Simulation summary

[r²SCAN] V₃C₈O₆ (space group P3̄1m, trigonal) (remark: the magnetic order is undecided): net moment = 0.19 μB/atom
[r²SCAN] CuAlAs₄ (space group P4₁, tetragonal): volume = 22.6 Å³/atom
[HSE06] Li₇I₈ (space group Cm, monoclinic): calculated band gap = 2.56 eV
[G0W0 with spin-orbit coupling] MgInSbTe (space group R3m, rhombohedral): calculated band gap = 1.12 eV
[r²SCAN] In2SnSe3 (space group P-3m1): density = 6.26 g/cm³, cohesive energy = 3.09 eV/atom, states at Fermi level = 0.38 per eV per atom
[r²SCAN] Nd₂SbO (space group P4/nmm, tetragonal): plasma energy in r2SCAN = 3.48 eV, resistivity at 300 K of a square wire 8 nm wide in r2SCAN = 43.2 μΩ cm, phonon-limited resistivity at 77 K by Ziman's formula in r2SCAN = 8.29 μΩ cm, Drude lifetime of the electrons at 300 K in r2SCAN = 8.9 fs, rise of the phonon-limited resistivity with temperature at 300 K in r2SCAN = 0.363 % per K, ratio of the highest to the lowest resistivity by direction = 12.89
[G0W0 from r2SCAN] CsPb₂F₆ (space group Fm3̄m, cubic): narrowing of the bands at the Fermi level by G0W0 from r2SCAN = -3 %, occupied bandwidth by G0W0 from r2SCAN = 9.16 eV, quasiparticle weight Z at the Fermi level by G0W0 from r2SCAN = 0.56
[HSE06] Li₃Nb₂Mo₂Ru₄GaGe₃ (space group Cm, monoclinic): density = 8.47 g/cm³, energy above competing phases = 67 meV/atom